Computed values

With r²SCAN, we obtain for the (11-20) surface of Zr5SiSb3 (P63/mcm) a surface energy of 1.37 J/m².
With r²SCAN, we obtain for the (123) surface of SrAg2GeSe4 (I-4) (remark: perhaps lowered by a distortion) a surface energy of 0.28 J/m².
Calculations on a (001)-oriented orthorhombic Zr3AlO surface (Cmcm) with r²SCAN yield a surface energy of 1.91 J/m².
Calculations on a (011)-oriented orthorhombic SrNi3B surface (Imma) (NM calculation) with r2SCAN+rVV10 yield a surface energy of 1.34 J/m².
Calculations on a (111)-oriented D03 TaW3 surface with r²SCAN yield a surface energy of 3.81 J/m².
With r2SCAN+D4, we obtain for a (102)-oriented triclinic Ag4Ta7(PF6)F42 surface (P1) a surface energy of 0.17 J/m².
With r2SCAN+rVV10, we obtain for the (10-10) facet of rhombohedral bismuth scandium oxide (BiScO3) (R3c) a surface energy of 1.22 J/m².
With r²SCAN, we obtain for a (001)-oriented double perovskite Ca2CrTaO6 surface a surface energy of 1.48 J/m².
With r²SCAN, we obtain for a (011)-oriented triclinic BaSi7P10 surface (P1) (remark: may be polar) a surface energy of 0.86 J/m².
With r²SCAN, we obtain for the (101) facet of tetragonal lanthanum copper oxysulfide (LaCuOS) (P4/nmm) a surface energy of 0.78 J/m².
With r²SCAN, we obtain for the (021) surface of TiNi6Zn5 (Cmmm) (no spin) a surface energy of 1.65 J/m².
Calculations on a (311)-oriented double perovskite strontium aluminum tantalate surface with r²SCAN yield a surface energy of 1.47 J/m².
With r2SCAN+rVV10, we obtain for a (100)-oriented tetragonal Ag3GeTe4 surface (I-42m) (remark: perhaps lowered by a distortion) a surface energy of 0.37 J/m².
Calculations on the (100) surface of TiSnO4 (Cmmm) with r²SCAN yield a surface energy of 1.03 J/m².
Calculations on a (001)-oriented alpha-BaCu2S2 surface with r2SCAN+rVV10 (remark: perhaps lowered by a distortion) yield a surface energy of 0.85 J/m².
With r²SCAN, we obtain for the (113) surface of CuAu-ordered CuInTe2 (P-4m2) a surface energy of 0.39 J/m².
Calculations on a (110)-oriented orthorhombic In2Te2S surface (Imm2) with r²SCAN yield a surface energy of 0.33 J/m².
Calculations on a (102)-oriented tetragonal MgHgCd2Te4 surface (I-42m) with r²SCAN yield a surface energy of 0.27 J/m².
Calculations on a (10-10)-oriented rhombohedral Ca2Al7 surface (R-3m) with r²SCAN yield a surface energy of 0.92 J/m².
With r2SCAN+rVV10, we obtain for a (110)-oriented zinc-blende aluminum monophosphide surface (F-43m) a surface energy of 1.17 J/m².
Calculations on the (31-1) surface of Ba2Cu2Cd2S5 (C2/m) with r²SCAN yield a surface energy of 0.46 J/m².
Calculations on a (110)-oriented tetragonal ZrCuAu surface (I4mm) with r²SCAN yield a surface energy of 1.33 J/m².
Calculations on the (10-13) surface of ZrRh3Ge2 (P63/mmc) with r²SCAN yield a surface energy of 1.86 J/m².
Calculations on a (021)-oriented monoclinic Cu2ZnGeTe3S surface (Cm) with r²SCAN yield a surface energy of 0.40 J/m².
With r2SCAN+rVV10, we obtain for the (001) surface of Lu6Al2C (P4/mmm) a surface energy of 1.33 J/m².
Calculations on the (101) surface of SrZrO3 (Cmcm) with r2SCAN+rVV10 yield a surface energy of 1.51 J/m².
With r2SCAN+rVV10, we obtain for the (312) facet of tetragonal titanium diantimonide (TiSb2) (I4/mcm) a surface energy of 1.14 J/m².
Calculations on the (10-2) surface of PtICl (P-1) with r2SCAN+rVV10 yield a surface energy of 0.17 J/m².
With r²SCAN, we obtain for the (112) surface of AuP (Imma) a surface energy of 0.68 J/m².
With r²SCAN, we obtain for a (100)-oriented cubic Y2Ni21B6 surface (Fm-3m) a surface energy of 2.25 J/m².
With r²SCAN, we obtain for a (211)-oriented tetragonal Ti4Ni4Si7 surface (I4/mmm) (NM calculation) a surface energy of 2.02 J/m².
Calculations on a (112)-oriented tetragonal Re2FeGe surface (I-4m2) with r²SCAN yield a surface energy of 1.52 J/m².